Computed values

According to DFT-r2SCAN, orthorhombic Zr-Ga compound Zr₃Ga₅ (Pmmm, orthorhombic) has a ΔE_f of -0.6 eV per atom.
According to MACE-MPA-0 (machine-learned potential), monoclinic IrCoSi₂ (iridium cobalt silicide) (P2₁, monoclinic) has a ΔE_f of -0.6 eV per atom.